{"formula": "gaseous AuMe2(PMe3)", "case": "name: dimethyl(trimethylphosphine)gold", "xc": "binary-encounter-Bethe (BEB) theory on G0W0 levels//ωB97X-D3(BJ)", "remark": "not checked against measurements", "total electron impact ionisation cross-section at 8 eV [Å²]": 0.328, "total electron impact ionisation cross-section at 10 eV [Å²]": 1.02, "total electron impact ionisation cross-section at 12 eV [Å²]": 2.43, "total electron impact ionisation cross-section at 15 eV [Å²]": 5.67, "total electron impact ionisation cross-section at 20 eV [Å²]": 12.1, "total electron impact ionisation cross-section at 30 eV [Å²]": 20.8}
{"formula": "a-InGaZnO4 with 6.9 surface OH sites per nm²", "case": "band of the C-C stretch of CH3 bonded to C (mixed with the twist of SiH2 bonded to N and O; Si-N stretch of NH bonded to C and Si; the 3rd highest in wavenumber of 4 such; one mode per cell) at the reacting site before the step O-SiH2(NHtBu)* + H2O → O-SiH2(OH)* + tBuNH2 (earlier: SiH2(NHtBu)2 binds at O-H and loses NHtBu as tBuNH2), computational cell 1.2 nm² in area", "xc": "r2SCAN+rVV10", "remark": "not checked against measurements; one small patch, and a learned potential made the glass", "surface-normal component of the infrared intensity per cell [km/mol]": 3.7}
{"formula": "SiC", "sg": "P63mc", "case": "Cl on C's site at the Si core of the basal 90° Shockley partial, 4H polytype, Burgers vector 1/3⟨1-100⟩, line along ⟨11-20⟩, glide plane (0001), core structure: glide set, with the double-period reconstruction, one defect per 12.3 Å of line", "xc": "HSE06 on r2SCAN geometries", "remark": "not checked against measurements", "most stable charge state at the dislocation core with the Fermi level at mid-gap [e]": 3, "stable q (bulk site, E_F − E_V = E_g/2) [e]": 3, "core-site defect level (+3/+2) above bulk E_v [eV]": 1.79, "core-site defect level (+2/+1) above bulk E_v [eV]": 1.95, "core-site defect level (+1/0) above bulk E_v [eV]": 2.54, "core-site defect level (0/-1) above bulk E_v [eV]": 2.70}
{"formula": "amorphous In-Zn mixed oxide with a molar In-to-Zn ratio of 5:1", "case": "In atom (neighbours O at 2.06, 2.18 and 2.18 Å; H at 1.71 Å; nearest metal In at 3.39 Å; 1.71 Å from the defect) at interstitial H (charge -1; as H on metal; nearest metals In at 1.7 Å, In at 2.5 Å, In at 3.1 Å, In at 3.3 Å and In at 3.4 Å)", "xc": "DFT (r2SCAN)", "remark": "such values missed their lab check, which had only other elements; a learned potential made the glass; usually not the lowest form at this charge; includes a lasting rearrangement of the glass", "¹¹⁵In NQCC (C_Q) [MHz]": -474, "quadrupolar asymmetry parameter η_Q": 0.08}
{"formula": "intermediate 1 for uncatalysed aqueous hydrolysis of the Si-N bond in Si(NH2)2(OH)-NHSiH3 (Si₃N₄ model cluster)", "case": "2 further explicit waters, in pure water, associative path; at this point: adduct", "xc": "B3LYP-D4/C-PCM", "d(Si–N) for the bond to the leaving group [Å]": 1.740}
{"formula": "ordered Hf0.5Zr0.5O2", "sg": "#7", "case": "Al_Zr-C_O, polar orthorhombic phase, Hf and Zr in alternate (001) planes, charge +3, at a 3-fold site of O, C1 symmetry, atom: the defect's C, with 2 O and 1 Al as neighbours", "xc": "DFT (r2SCAN)", "highest single-atom vibrational wavenumber with all other atoms frozen [cm^-1]": 1128, "single-atom vibrational frequency along the axis of intermediate stiffness with all other atoms frozen [cm^-1]": 1048, "single-atom vibrational frequency in the softest direction with all other atoms frozen [cm^-1]": 519}
{"formula": "clean Au(111)", "case": "ordered monolayer of the thiol C11H22S (R-SH → RS* + ½ H2, R = undec-10-enyl), molecular coverage 3.92 nm⁻², 2 per periodic cell", "xc": "optB88-vdW on rev-vdW-DF2 geometries", "remark": "not checked against measurements; noisy by about 0.05 eV; without the herringbone reconstruction", "substrate work function before coating [eV]": 5.51}
{"formula": "CoCp(CO)2 adsorbed on aminated monoclinic HfO2(001), with 3.8 bridging NH2 and 3.8 bridging OH per nm²", "case": "coverage 0.95 per nm², reacted: CoC7H7NO2 (with NH2 from the surface, on Hf)", "xc": "RPBE-D3//r2SCAN+rVV10", "remark": "not checked against measurements; the surface is metastable, as it has a lower form; other products may be lower", "ΔE_ads, reactive, from the gas phase (exothermic < 0) [eV]": -0.22}
{"formula": "zinc(II) selenide (ZnSe)", "case": "Cl_Se-N_Se, charge state 0", "xc": "DFT (r2SCAN)", "remark": "such values missed their lab check, which had only other elements", "Zn 2p XPS binding energy shift from the pristine host (initial-state approximation, one atom 1.6 Å away from the defect center) [eV]": -0.06, "initial-state Zn 2p BE shift vs. the perfect crystal (avg. of 2 atoms, 2.8 Å from defect center) [eV]": -0.44, "initial-state Zn 2p BE shift vs. the perfect crystal (avg. of 2 atoms, 3.2 Å from defect center) [eV]": 0.21, "Zn 2p XPS binding energy shift from the pristine host (initial-state approximation, one atom 3.9 Å away from the defect center) [eV]": -0.44, "Zn 2p XPS binding energy shift from the pristine host (initial-state approximation, one atom 4.4 Å away from the defect center) [eV]": 0.27, "initial-state Se 3d BE shift vs. the perfect crystal (avg. of 2 atoms, 4.4 Å from defect center) [eV]": -0.11}
{"formula": "amorphous In-Ga oxide (In:Ga = 3:1)", "case": "O atom (bonded to 4 In; 3.43 Å from the defect) at an O vacancy (charge +2; the missing O was bonded to 3 In; nearest metals In at 2.4 Å, In at 2.6 Å, In at 2.8 Å, In at 2.8 Å and Ga at 2.9 Å)", "xc": "DFT (r2SCAN)", "remark": "not checked against measurements; a learned potential made the glass; without the cell's charged background, about 0.2 eV higher per unit of positive charge; with the core hole its sign may differ", "initial-state O 1s binding energy relative to the average for oxygen in the defect-free film [eV]": 0.30, "initial-state O 1s core-level binding energy shift relative to the same atom in the defect-free structure [eV]": 0.03}
{"formula": "interstitial H in amorphous In-Al-Zn oxide (In:Al:Zn = 3:1:2)", "case": "charge -1, with H bonded to In at 1.86 Å, In at 1.97 Å, and 2.87 Å from the nearest O", "xc": "DFT (r2SCAN)", "remark": "a learned potential made the glass; this method's wavenumbers just missed their lab check", "highest-frequency H vibrational mode (harmonic) [cm^-1]": 1438, "q_Bader(H) [e]": -0.45}
{"formula": "tetragonal (P42/nmc) Hf0.5Zr0.5O2 with Ba on 3.12% of the cation sites and Ta on 6.25% of the cation sites", "case": "stress-free, one quasi-random Zr15Hf14Ta2BaO64 cell", "xc": "HSE06 on r2SCAN+rVV10 geometries", "remark": "the same calculation in r2SCAN+rVV10 missed its lab check; the tetragonal cell is distorted, and is tetragonal only on average", "E − E_Pca2_1 [meV per formula unit]": 28.5}
{"formula": "arsenic selenide (As2Se3)", "sg": "#12", "case": "Nb_As, Wyckoff letter i, multiplicity 4, bonded to 6 Se, mean bond length 2.68 Å", "xc": "r2SCAN+rVV10 with HSE06 band edges", "remark": "this method missed its lab check", "q_max (stable charge states) [e]": 2}
{"formula": "CH3CH2O adsorbed on the Mo(110) surface precovered with 1.8 × 10^14 CH2CHCHCH2/cm²", "case": "slab area 1.12 × 10⁻¹⁴ cm² per cell", "xc": "optB88-vdW//rev-vdW-DF2", "remark": "the same calculation in rev-vdW-DF2 missed its lab check on clean surfaces; the layer has a lower arrangement that the search missed", "E_form (ref. CH4(g), H2O(g), H2(g)) [eV]": -0.18, "ΔE_ads relative to the clean surface (positive = weaker adsorption) [eV]": 0.09}
{"formula": "N2O adsorbed on the MeCp-precovered Rh(111) surface (1.9 MeCp/nm²)", "case": "slab area 1.57 × 10⁻¹⁴ cm² per cell", "xc": "rev-vdW-DF2", "remark": "this method missed its lab check on clean surfaces; the clean surface's cell may differ in width", "ΔE_ads relative to the clean surface (positive = weaker adsorption) [eV]": -0.23}
{"formula": "CH3CHOH adsorbed on Ru(0001) with an F precoverage of 11.8 nm⁻²", "case": "slab area 1.02 × 10⁻¹⁴ cm² per cell", "xc": "optB88-vdW//rev-vdW-DF2", "remark": "the same calculation in rev-vdW-DF2 missed its lab check on clean surfaces; includes a transfer of charge that depends on the cell, and is probably overstated; it binds differently on the clean surface", "ΔE_ads relative to the clean surface (positive = weaker adsorption) [eV]": -0.84}